Calculations on B1 scandium nitride (wavelength: 355, thickness: 2000, diameter: 80, bias: 5, gap: HSE06, bands: semilocal) with HSE06, without spin-orbit coupling yield a calculated energy gap of the photodiode's absorbing layer of 0.91 eV. With r2SCAN, from the Fermi surface, we obtain for Y<sub>4</sub>Ir<sub>7</sub>Si<sub>6</sub> [Im-3m] a mean free-carrier plasma frequency ω<sub>pl</sub> of 2.61 eV. With r2SCAN, harmonic, we obtain for Ta<sub>4</sub>SnC<sub>2</sub> [Cmcm] (element: Ta) an RMS displacement of Ta along one axis at 298 K (r2SCAN) of 0.064 angstrom. With r2SCAN+U, we obtain for Ni<sub>3</sub>O<sub>4</sub> [Cmmm] a V/N of 9.9 Å³/atom. Calculations on Sr<sub>5</sub>P<sub>8</sub> [C2/m] with DFT-r2SCAN yield a V/N of 25.9 Å³/atom. Calculations on the (210) surface of Ti3PbC [Pm-3m] with DFT (LDA) yield an E<sub>surf</sub> of 2.26 J/m². Calculations on the (110) wurtz-stannite Cu<sub>2</sub>MgSiSe<sub>4</sub> surface with DFT-r2SCAN yield an E<sub>surf</sub> of 0.29 J/m². With Meep, on r2SCAN, we obtain for Er<sub>3</sub>Pd<sub>8</sub>Sb<sub>4</sub> [Fm-3m] a wire-grid extinction ratio (ER) at λ = 365 nm of 25.5 dB and a wire-grid polarizer transmittance at 365 nm of 65 %. With r2SCAN+rVV10, we obtain for AgZn<sub>2</sub>AlSe<sub>4</sub> [I-4] a calculated bandgap of 1.55 eV. With DFT-r2SCAN, we obtain for Y<sub>2</sub>InGa<sub>2</sub> [P4/mbm] (spin-orbit: if heavy) a ρ<sub>ph</sub>(300 K) along the best-conducting direction (r2SCAN, SOC-corrected where applicable) of 48.44 uOhm cm, a resistivity anisotropy ρ<sub>max</sub>/ρ<sub>min</sub> (r2SCAN, with any spin-orbit correction) of 1.02, a ρ<sub>ph</sub>(77 K) from Ziman's formula (r2SCAN, with any SOC correction) of 8.07 uOhm cm, a temperature coefficient of the phonon-limited resistivity at 300 K (r2SCAN, with any spin-orbit correction) of 0.357 % per K, a Drude momentum relaxation time of electrons at 300 K in r2SCAN, with any spin-orbit coupling correction included of 8.4 fs and a Drude plasma frequency calculated with r2SCAN of 3.46 eV. Calculations on K<sub>2</sub>HgGeSe<sub>4</sub> [I-42m] with HSEsol yield a V/N of 27.0 Å³/atom. Calculations on Nd<sub>6</sub>IrO<sub>12</sub> [R-3] with DFT-r2SCAN yield a mass density of 7.19 g/cm^3 and an energy relative to competing phases of -6 meV per atom. Calculations on MgFeVMo<sub>3</sub>O<sub>14</sub> [P2<sub>1</sub>] with r2SCAN+U yield a thermal-conductivity-weighted median phonon mean free path Λ<sub>50</sub> at 300 K (Boltzmann transport, r2SCAN with Hubbard U) of 10.0 nm, a 4-phonon to total scattering rate ratio τ<sub>4ph</sub>⁻¹/τ<sub>tot</sub>⁻¹ for heat-carrying modes (phonon BTE, r2SCAN+U, 300 K) of 33.4 % and a proportion of r2SCAN+U κ<sub>lat</sub> remaining with grain-boundary scattering in 50 nm grains at 300 K of 86.6 %. Calculations on Ca<sub>4</sub>MgAl<sub>2</sub>Si<sub>3</sub>O<sub>14</sub> [P1] with DFT-r2SCAN yield a modulus of rigidity of 46 GPa and a Young's modulus of 121 GPa. Calculations on Sn<sub>2</sub>Sb<sub>2</sub>Te<sub>4</sub>S [P-3m1] with HSE06+D3 yield a calculated smallest direct band-gap energy E<sub>g</sub>,dir of 0.16 eV, a mass density of 6.54 g/cm^3 and an energy relative to competing phases of 29 meV per atom. With strained cells' stresses (r2SCAN+rVV10), we obtain for AgZnInSe3 [Cm] a longitudinal modulus C<sub>L</sub> as entered in AMSET of 81 GPa.